First-principles data

crystal & symmetry & case & method & result \\
\hline
Sr2TiO(PO4)2 & Cc, #9 & oxygen self-interstitial & r²SCAN with HSE06 band edges & 300 K emission peak width (FWHM) for capture of a CBM electron by the +1 charge state 0.80 eV \\
CdAl4Sb4S & R3m, #160 & iron replacing aluminum, position 3a, x/a = 0, y/b = 0, z/c = 0.39 & r²SCAN+rVV10 with HSE06 band edges & 300 K emission peak width (FWHM) for capture of a CBM electron by the 0 charge state 0.21 eV \\